Calculated properties

Crystal	Symmetry	Case	Method	v$_{F}$ (Fermi-surface average) [×10⁵ m/s]
Ti$_{6}$O	P$\bar{3}$1m, no. 162	r2SCAN structure	LAK	2.77